{"compound": "AuInI4", "space_group": "I-4", "method": "MACE-MPA-0 (machine-learned potential)", "second-order elastic constant C44 [GPa]": 1.13, "Poisson's ratio from the Hill-averaged bulk and shear moduli": 0.329, "v_L (polycrystal) [km s⁻¹]": 0.941, "v_t (polycrystal) [km s⁻¹]": 0.475, "elastic-constant Debye temperature T_D [K]": 44.04}
{"compound": "half-Heusler TiRhSb", "space_group": "F-43m", "method": "vdW-DF", "second-order elastic constant C44 [GPa]": 50.19, "Poisson's ratio from the Hill-averaged bulk and shear moduli": 0.334, "v_L (polycrystal) [km s⁻¹]": 5.060, "v_t (polycrystal) [km s⁻¹]": 2.527, "elastic-constant Debye temperature T_D [K]": 309.3}
{"compound": "PdCuZnAl", "space_group": "#99", "method": "PET-OMat-S (machine-learned potential)", "second-order elastic constant C44 [GPa]": 78.26, "Poisson's ratio from the Hill-averaged bulk and shear moduli": 0.359}
{"compound": "TaAu2", "space_group": "P6/mmm", "method": "PET-OMAD-S (machine-learned potential)", "second-order elastic constant C44 [GPa]": 50.55, "Poisson's ratio from the Hill-averaged bulk and shear moduli": 0.345, "v_L (polycrystal) [km s⁻¹]": 4.040, "v_t (polycrystal) [km s⁻¹]": 1.963, "elastic-constant Debye temperature T_D [K]": 256.8}
{"compound": "AgHg2GaTe4", "space_group": "I-42m", "method": "PBEsol", "second-order elastic constant C44 [GPa]": 22.32, "highest zone-center phonon frequency of the computed cell [cm^-1]": 191.8, "Poisson's ratio from the Hill-averaged bulk and shear moduli": 0.343, "v_L (polycrystal) [km s⁻¹]": 3.071, "v_t (polycrystal) [km s⁻¹]": 1.500, "elastic-constant Debye temperature T_D [K]": 157.8}
{"compound": "Sr3Ag2Sn2P4", "space_group": "P-3m1", "method": "PET-OMat-S (machine-learned potential)", "second-order elastic constant C44 [GPa]": 24.47, "Poisson's ratio from the Hill-averaged bulk and shear moduli": 0.315, "v_L (polycrystal) [km s⁻¹]": 3.688, "v_t (polycrystal) [km s⁻¹]": 1.918, "elastic-constant Debye temperature T_D [K]": 217.4}
{"compound": "LiFeHf2O6", "space_group": "#146", "method": "MACE-MPA-0 (machine-learned potential)", "second-order elastic constant C44 [GPa]": 44.73, "Poisson's ratio from the Hill-averaged bulk and shear moduli": 0.309, "v_L (polycrystal) [km s⁻¹]": 5.190, "v_t (polycrystal) [km s⁻¹]": 2.729, "elastic-constant Debye temperature T_D [K]": 400.8}
{"compound": "ScInSSe", "space_group": "R3m", "method": "SevenNet-0 (machine-learned potential)", "second-order elastic constant C44 [GPa]": 7.31, "Poisson's ratio from the Hill-averaged bulk and shear moduli": 0.323, "v_L (polycrystal) [km s⁻¹]": 3.241, "v_t (polycrystal) [km s⁻¹]": 1.657, "elastic-constant Debye temperature T_D [K]": 189.5}
{"compound": "CuAu-type CuInS2", "method": "PBEsol", "second-order elastic constant C44 [GPa]": 35.59, "Poisson's ratio from the Hill-averaged bulk and shear moduli": 0.345, "v_L (polycrystal) [km s⁻¹]": 4.801, "v_t (polycrystal) [km s⁻¹]": 2.333, "elastic-constant Debye temperature T_D [K]": 283.9, "experiment": "CuInS2 (chalcopyrite, I-42d): Debye temperature = 264 K"}
{"compound": "Y2ZnGa", "space_group": "P4/mmm", "method": "MACE-MPA-0 (machine-learned potential)", "second-order elastic constant C44 [GPa]": 41.87, "Poisson's ratio from the Hill-averaged bulk and shear moduli": 0.284, "v_L (polycrystal) [km s⁻¹]": 4.392, "v_t (polycrystal) [km s⁻¹]": 2.413, "elastic-constant Debye temperature T_D [K]": 281.8}
{"compound": "Co2Ag3", "space_group": "#166", "method": "EAM (force field)", "second-order elastic constant C44 [GPa]": 43.11, "Poisson's ratio from the Hill-averaged bulk and shear moduli": 0.345, "v_L (polycrystal) [km s⁻¹]": 4.588, "v_t (polycrystal) [km s⁻¹]": 2.231, "elastic-constant Debye temperature T_D [K]": 303.7}
{"compound": "pilsenite (Bi4Te3)", "space_group": "#166", "method": "PBEsol", "second-order elastic constant C44 [GPa]": 35.06, "Poisson's ratio from the Hill-averaged bulk and shear moduli": 0.265, "v_L (polycrystal) [km s⁻¹]": 2.884, "v_t (polycrystal) [km s⁻¹]": 1.632, "elastic-constant Debye temperature T_D [K]": 167.2}
{"compound": "TiAg2", "space_group": "#129", "method": "PET-OMat-S (machine-learned potential)", "second-order elastic constant C44 [GPa]": 47.86, "Poisson's ratio from the Hill-averaged bulk and shear moduli": 0.354, "v_L (polycrystal) [km s⁻¹]": 4.002, "v_t (polycrystal) [km s⁻¹]": 1.901, "elastic-constant Debye temperature T_D [K]": 244.8}
{"compound": "ordered Ga0.5Al0.5As0.25Sb0.75", "space_group": "#156", "method": "HSE06", "second-order elastic constant C44 [GPa]": 28.40, "Poisson's ratio from the Hill-averaged bulk and shear moduli": 0.250, "Vickers hardness (empirical model) [GPa]": 5.212, "v_L (polycrystal) [km s⁻¹]": 4.667, "v_t (polycrystal) [km s⁻¹]": 2.694, "elastic-constant Debye temperature T_D [K]": 294.5}
{"compound": "ordered In0.8Al0.2P", "space_group": "#119", "method": "PET-OMat-S (machine-learned potential)", "second-order elastic constant C44 [GPa]": 45.10, "Poisson's ratio from the Hill-averaged bulk and shear moduli": 0.270, "Vickers hardness (empirical model) [GPa]": 5.132, "v_L (polycrystal) [km s⁻¹]": 5.051, "v_t (polycrystal) [km s⁻¹]": 2.835, "elastic-constant Debye temperature T_D [K]": 320.5}
{"compound": "Sr2CuZnO4", "space_group": "#123", "method": "SevenNet-l3i5 (machine-learned potential)", "second-order elastic constant C44 [GPa]": 14.15, "Poisson's ratio from the Hill-averaged bulk and shear moduli": 0.303}
{"compound": "MnSb2", "space_group": "#140", "method": "PET-OMat-S (machine-learned potential)", "second-order elastic constant C44 [GPa]": 18.09, "highest zone-center phonon frequency of the computed cell [cm^-1]": 186.1, "Poisson's ratio from the Hill-averaged bulk and shear moduli": 0.093, "v_L (polycrystal) [km s⁻¹]": 2.817, "v_t (polycrystal) [km s⁻¹]": 1.887, "elastic-constant Debye temperature T_D [K]": 223.7}
{"compound": "CuIn3P2S2", "space_group": "#115", "method": "PBEsol", "second-order elastic constant C44 [GPa]": 37.33, "Poisson's ratio from the Hill-averaged bulk and shear moduli": 0.323, "v_L (polycrystal) [km s⁻¹]": 4.738, "v_t (polycrystal) [km s⁻¹]": 2.424, "elastic-constant Debye temperature T_D [K]": 284.1}
{"compound": "YTaGe", "space_group": "P4/nmm", "method": "PET-OMat-S (machine-learned potential)", "second-order elastic constant C44 [GPa]": 55.08, "Poisson's ratio from the Hill-averaged bulk and shear moduli": 0.355}
{"compound": "Hf2TaV3N6", "space_group": "#155", "method": "SevenNet-l3i5 (machine-learned potential)", "second-order elastic constant C44 [GPa]": 97.74, "Poisson's ratio from the Hill-averaged bulk and shear moduli": 0.316, "v_L (polycrystal) [km s⁻¹]": 6.326, "v_t (polycrystal) [km s⁻¹]": 3.281, "elastic-constant Debye temperature T_D [K]": 504.8}
{"compound": "RbLi2SeCl", "space_group": "#107", "method": "PET-OMAD-S (machine-learned potential)", "second-order elastic constant C44 [GPa]": 4.63, "Poisson's ratio from the Hill-averaged bulk and shear moduli": 0.264}
{"compound": "CsK2Cu3As2", "space_group": "R-3m", "method": "PET-OMat-S (machine-learned potential)", "second-order elastic constant C44 [GPa]": 14.78, "highest zone-center phonon frequency of the computed cell [cm^-1]": 277.8, "enthalpy of mixing ΔH_mix from the R-3m end members K3Cu3As2 and Cs3Cu3As2 [meV per atom]": -15.24, "Poisson's ratio from the Hill-averaged bulk and shear moduli": 0.294, "v_L (polycrystal) [km s⁻¹]": 2.972, "v_t (polycrystal) [km s⁻¹]": 1.605}
{"compound": "LiCrSe2", "space_group": "R3m", "method": "PET-OMat-S (machine-learned potential)", "second-order elastic constant C44 [GPa]": 1.99, "Poisson's ratio from the Hill-averaged bulk and shear moduli": 0.378}
{"compound": "ordered InP0.8As0.2", "space_group": "#119", "method": "GFN1-xTB (tight binding)", "second-order elastic constant C44 [GPa]": 28.74, "Poisson's ratio from the Hill-averaged bulk and shear moduli": 0.341, "Vickers hardness (empirical model) [GPa]": 3.454, "v_L (polycrystal) [km s⁻¹]": 4.460, "v_t (polycrystal) [km s⁻¹]": 2.189, "elastic-constant Debye temperature T_D [K]": 244.3}